Calculated properties

* tetragonal Li7O2I3 in I4/mmm: PBEsol formation energy from the elements -1.60 eV/atom
* tetragonal B2NP in P-4m2, +3% (110) biaxial strain, out-of-plane dimension fixed: PET-OMat-S (machine-learned potential) lowest Γ-point phonon frequency excluding acoustic modes (imaginary reported as negative) 246.4 1/cm